Computed values

crystal	system	functional	remark	equilibrium defect charge state for EF at the orthorhombic HfO2 VBM [e]	equilibrium defect charge state for EF at the orthorhombic HfO2 CBM [e]
an O vacancy with 2 N in place of 2 O beside it near the interface of orthorhombic HfO2(100) on amorphous SiO2	0.3 Å into the orthorhombic HfO2 from interface 1	HISS	one site in one model; shallow levels aren't counted; the defect moves or rebonds away from this site; includes a wider rearrangement of the stack; a more oxidized form may be more stable	4	-2